With transition-state theory on optB88-vdW//r2SCAN+rVV10, we obtain for the reaction O-H* + HfCl4 → O-HfCl3* + HCl at a full inhibitor layer of acetylacetone (enol) (bound by Hacac + OH* → C5H7O2* + H2O; 3.0 per nm²), less one molecule per cell, on hydroxylated monoclinic ZrO2(-111), with 4.5 bridging OH per nm² (1.33 nm² cell, gas at 10 Pa) (remark: not checked against measurements; a lower path may exist; from a constrained structure, not a true saddle; the reference layer relaxed to a lower form; the top may be a constrained point on the way into the layer; with estimated vibrations) a log10 of the net rate per site in s⁻¹ at 150 °C, for this reaction in the absence of competing ones of 4.1, a log10 of the net rate per site in s⁻¹ at 250 °C, for this reaction in the absence of competing ones of 4.1 and a log10 of the net rate per site in s⁻¹ at 350 °C, for this reaction in the absence of competing ones of 4.1.
With transition-state theory on HSE06-D3(BJ)//r2SCAN+rVV10, we obtain for the reaction [C4H7O2]* + MoO2Cl2 → Cl* + [C4H7O2]MoO2Cl at a full inhibitor layer of butanoic acid (bound by nPrCOOH + OH* → C4H7O2* + H2O; 3.4 per nm²), less one molecule per cell, on a-SiO2 (4.1 OH/nm²) (1.45 nm² surface unit cell, gas-phase pressure of 10 Pa) (remark: not checked against measurements; from a constrained structure, not a true saddle; one patch of a glass that a learned potential made; the separated products may be too high; the slab has a lower form; with estimated vibrations) a log10 of the net rate per site in s⁻¹ at 250 °C, for this reaction in the absence of competing ones of -8.1, a log10 of the net rate per site in s⁻¹ at 400 °C, for this reaction in the absence of competing ones of -6.5 and a log10 of the net rate per site in s⁻¹ at 550 °C, for this reaction in the absence of competing ones of -5.4.
With transition-state theory on r2SCAN+rVV10, we obtain for the reaction Zr(NMe2)4 → C8H23N4Zr* + H* (by C-H scission; Zr(NMe2)4 = tetrakis(dimethylamido)zirconium) at a full inhibitor layer of aniline (bound by aniline → C6H6N* + ½ H2; 2.0 per nm²), less one molecule per cell, on bare W(110) slab (1.48 nm² surface unit cell, gas-phase pressure of 10 Pa) (remark: not checked against measurements; from a constrained structure, not a true saddle; with estimated vibrations) a log10 of the net rate per site in s⁻¹ at 150 °C, for this reaction in the absence of competing ones of 4.2, a log10 of the net rate per site in s⁻¹ at 250 °C, for this reaction in the absence of competing ones of 4.1 and a log10 of the net rate per site in s⁻¹ at 350 °C, for this reaction in the absence of competing ones of 4.1.
Calculations on the reaction C2F3O2* → CF3* + CO2 at a full inhibitor layer of CF3COOH (bound by CF3COOH → C2O2F3* + ½ H2; 6.3 per nm²) on bare Ru(0001) slab (1.57 nm² of surface per supercell) with transition-state theory on rev-vdW-DF2//r2SCAN+rVV10 (remark: r2SCAN+rVV10 missed its lab check on layers' densities and losses; faster ways of decomposing weren't searched; other bonds change too; the loss may only thin the layer; with estimated vibrations) yield a log10 of the net rate per site in s⁻¹ at 150 °C, for this reaction in the absence of competing ones of -10.3, a log10 of the net rate per site in s⁻¹ at 250 °C, for this reaction in the absence of competing ones of -5.8, a log10 of the net rate per site in s⁻¹ at 350 °C, for this reaction in the absence of competing ones of -2.8 and a log10 of the net rate per site in s⁻¹ at 450 °C, for this reaction in the absence of competing ones of -0.6.